Calculated properties

amorphous phase of GeSe, reaction Ge-Se + HF → Ge-F + H-Se of one molecule with one Ge-Se bond, at one 2.37 Å bond picked for a low transition state, with the attacked Ge bonded to 2 Se and 2 Ge, and the leaving Se to 2 Ge at an angle of 113° to the bond, with the molecule beside it, before it reacts by r²SCAN+rVV10 (remark: a learned potential made the glass) => net Bader charge of the germanium atom under attack 0.49 e, net Bader charge on the departing Se -0.64 e, net atomic charge of the molecule's F from Bader analysis -0.81 e, q<sub>Bader</sub>(transferred H) 0.67 e
interstitial C near the interface of HfO2/SiO2 on Si(001) (model 2), 0.1 Å into the amorphous SiO2 from interface 3, the second interface of SiO2 with HfO2, bonded to 2 O + 1 Si at charge +2, bonded to 1 Hf + 1 O + 1 Si at charge -1 by HSE06 (remark: one site in one model; a metastable level; includes a wider rearrangement of the stack; not converged with the cell's size; this method missed its lab check) => E<sub>t</sub> − E<sub>v</sub> (+1/0), Si 0.54 eV, depth of the (+1/0) transition level below the Si conduction band edge 0.58 eV, (+1/0) charge transition level above the VBM of amorphous HfO<sub>2</sub> 3.29 eV, CTL (+1/0) depth below the a-HfO<sub>2</sub> CBM 2.27 eV, (+1/0) charge transition level above the VBM of amorphous SiO<sub>2</sub> 4.13 eV, CTL (+1/0) depth below the a-SiO<sub>2</sub> CBM 3.34 eV
initially bare W(110), after adsorbing 1.2 Br per nm², 0.85 nm² cell by RPBE//r²SCAN+rVV10 (remark: r2SCAN+rVV10 missed its lab check on level shifts) => Φ 4.40 eV, work function change relative to the unmodified surface -0.25 eV
the gas-phase dissociative electron attachment e⁻ + GaMe3(NHMe2) → GaMe3⁻ + HNMe2 by CCSD(T)//ωB97X-D3(BJ) (remark: not checked against measurements) => reaction threshold energy from thermochemistry at 0 K 1.06 eV